Computed values

When Rb2NiF4 in I4/mmm is calculated with r2SCAN+U, the ΔE to next VB (same spin) is 0.00 eV.

We ran r2SCAN+U on rhombohedral CrV₃(PO₄)₆ in R3, rhombohedral and found that its ΔE to next VB (same spin) is 0.00 eV and its absolute VBM↑–VBM↓ separation is 0.75 eV.

We ran DFT-r2SCAN on monoclinic Nb₃O₅ in Cc, monoclinic and found that its ΔE to next VB (same spin) is 0.00 eV.

We ran DFT-r2SCAN on antipovite (Cu₅O₂(PO₄)₂) and found that its ΔE to next VB (same spin) is 0.02 eV.

When tetragonal Sr₂Pb₂DyCu₃O₈ in P4/mmm, tetragonal is calculated with DFT-r2SCAN, the ΔE to next VB (same spin) is 0.00 eV.

When orthorhombic Cs₃WH₇ in Fmm2, orthorhombic is calculated with DFT-r2SCAN, the ΔE to next VB (same spin) is 0.00 eV.

We ran r2SCAN+U on monoclinic Ba₃Zr₂MoO₉ in C2/m, monoclinic and found that its ΔE to next VB (same spin) is 0.01 eV.

When monoclinic Gd₂NF₃ in C2/m, monoclinic is calculated with DFT-r2SCAN, the ΔE to next VB (same spin) is 0.00 eV.

When hexagonal CrV₄S₈ in P6₃/mmc, hexagonal is calculated with DFT-r2SCAN, the ΔE to next VB (same spin) is 0.00 eV.

When rhombohedral Ca₃BiRu₄O₁₄ in R3̄m, rhombohedral is calculated with DFT-r2SCAN, the ΔE to next VB (same spin) is 0.09 eV.

When NaMnBrCl2 in Cmcm is calculated with r2SCAN+U, the ΔE to next VB (same spin) is 0.02 eV.

When trigonal PbCrNbO₆ in P3̄1c, trigonal is calculated with r2SCAN+U, the ΔE to next VB (same spin) is 0.00 eV.